First-principles data

- NaCoF3 (Cmcm), (110) surface, 11.4 Å film: GGA-PBEsol (remark: doubtful: the cell isn't fully relaxed) density of states within about 0.2 eV of the Fermi level 0.786 states/eV per atom, spin polarisation near the Fermi level -100 %, largest spin moment on one atom 2.612 μB
- monoclinic ordered Mg0.5Zn1.5Rh(010) surface (No. 11), 8.1 Å thick: AM05 density of states within about 0.2 eV of the Fermi level 0.462 states/eV per atom
- tetragonal MoV2(110) surface (No. 139), 6.4 Å thick: r2SCAN meta-GGA density of states within about 0.2 eV of the Fermi level 1.221 states/eV per atom
- HfSc5N4, slab model of the (100) surface, about 13 Å thick, orientation given in the ordered crystal's axes, with aluminum in place of the outermost scandium: r2SCAN meta-GGA density of states within about 0.2 eV of the Fermi level 0.439 states/eV per atom
- UPAs (P4/nmm), (100) surface, 5.7 Å film: GGA-PBEsol density of states within about 0.2 eV of the Fermi level 1.660 states/eV per atom, spin polarisation near the Fermi level 83.17 %, largest spin moment on one atom 1.758 μB
- Rh5V4, slab model of the (100) surface, ≈8-Å-thick layer, film plane {110} in the underlying cubic frame: rev-vdW-DF2 density of states within about 0.2 eV of the Fermi level 1.281 states/eV per atom
- PdAu3In3Sn3 (P3m1), (11-20) surface, 6.7 Å film: GGA-PBEsol density of states within about 0.2 eV of the Fermi level 0.523 states/eV per atom
- tetragonal CuAuNi2(110) surface (No. 99), 7.7 Å thick: BEEF-vdW density of states within about 0.2 eV of the Fermi level 1.114 states/eV per atom, spin polarisation near the Fermi level -63.70 %, largest spin moment on one atom 0.592 μB
- orthorhombic InRu3Sc2(100) surface (No. 65), 4.4 Å thick: r2SCAN meta-GGA density of states within about 0.2 eV of the Fermi level 1.324 states/eV per atom
- tetragonal GaFeV(110) surface (No. 107), 10.0 Å thick: r2SCAN meta-GGA density of states within about 0.2 eV of the Fermi level 0.857 states/eV per atom
- AgCu6 (Immm), (010) surface, 5.2 Å film: r2SCAN meta-GGA density of states within about 0.2 eV of the Fermi level 0.337 states/eV per atom
- trigonal Al3Ru6TaTi2(10-10) surface (No. 164), 11.1 Å thick: HSE06 hybrid DFT density of states within about 0.2 eV of the Fermi level 0.295 states/eV per atom